A Zr monovacancy in monoclinic ZrO2 (charge -3, spin 1/2, about C1 symmetry, nucleus: Zr with 7 O at 1.96 to 2.32 Å, 4.68 Å from the atom with the most spin) was studied in r²SCAN on HSE06 geometries (remark: this charge is never the stable one), where its ⁹¹Zr quadrupole coupling constant CQ equals -39.7 MHz and its site spin magnetisation (Voronoi-cell integration) equals 0.001 electrons.